First-principles data

Cr4NbV3 (P4/mmm, #123)
functional: r2SCAN meta-GGA
4d-projected local density of states at the Fermi level per eV per niobium atom: 0.76
3d-projected local density of states at the Fermi level per eV per vanadium atom: 0.93
3d-projected local density of states at the Fermi level per eV per chromium atom: 0.68

AgAuY (I4mm, #107)
functional: r2SCAN meta-GGA
4d-projected local density of states at the Fermi level per eV per yttrium atom: 0.58
4d-projected local density of states at the Fermi level per eV per silver atom: 0.019
5d-projected local density of states at the Fermi level per eV per gold atom: 0.036

B2 NiAl (Pm-3m)
functional: r2SCAN meta-GGA
3d-projected local density of states at the Fermi level per eV per nickel atom: 0.45
3p-projected local density of states at the Fermi level per eV per aluminum atom: 0.24

AlAu2Sr2 (C2/c, #15)
functional: r2SCAN meta-GGA
4d-projected local density of states at the Fermi level per eV per strontium atom: 0.60
5d-projected local density of states at the Fermi level per eV per gold atom: 0.093
3p-projected local density of states at the Fermi level per eV per aluminum atom: 0.92

AlPd3 (I4/mcm, #140)
functional: r2SCAN meta-GGA
4d-projected local density of states at the Fermi level per eV per palladium atom: 0.35
3p-projected local density of states at the Fermi level per eV per aluminum atom: 0.22

AlFeIr2 (P4/mmm, #123)
functional: r2SCAN meta-GGA
5d-projected local density of states at the Fermi level per eV per iridium atom: 0.45
3d-projected local density of states at the Fermi level per eV per iron atom: 0.46
3p-projected local density of states at the Fermi level per eV per aluminum atom: 0.023

NbRh (P4/mmm, #123)
functional: r2SCAN meta-GGA
4d-projected local density of states at the Fermi level per eV per niobium atom: 0.96
4d-projected local density of states at the Fermi level per eV per rhodium atom: 0.42

Ca2LaAu6 (P6/mmm)
functional: r2SCAN meta-GGA
3d-projected local density of states at the Fermi level per eV per calcium atom: 0.35
5d-projected local density of states at the Fermi level per eV per lanthanum atom: 1.22
4f-projected local density of states at the Fermi level per eV per lanthanum atom: 0.15
5d-projected local density of states at the Fermi level per eV per gold atom: 0.055

BeRu2W (Fm-3m, #225)
functional: r2SCAN meta-GGA
5d-projected local density of states at the Fermi level per eV per tungsten atom: 0.16
4d-projected local density of states at the Fermi level per eV per ruthenium atom: 0.083

MoRuV4 (P4/mmm, #123)
functional: r2SCAN meta-GGA
3d-projected local density of states at the Fermi level per eV per vanadium atom: 0.46
4d-projected local density of states at the Fermi level per eV per molybdenum atom: 0.25
4d-projected local density of states at the Fermi level per eV per ruthenium atom: 0.17

SrTe2Y (R-3m, #166)
functional: r²SCAN+rVV10
4d-projected local density of states at the Fermi level per eV per strontium atom: 0.36
4d-projected local density of states at the Fermi level per eV per yttrium atom: 1.13
5s-projected local density of states at the Fermi level per eV per tellurium atom: 0.004
5p-projected local density of states at the Fermi level per eV per tellurium atom: 0.065

Ir3Zn2Ga2 (R-3m)
functional: r2SCAN meta-GGA
5d-projected local density of states at the Fermi level per eV per iridium atom: 0.59
3d-projected local density of states at the Fermi level per eV per zinc atom: 0.021
4s-projected local density of states at the Fermi level per eV per gallium atom: 0.041
4p-projected local density of states at the Fermi level per eV per gallium atom: 0.22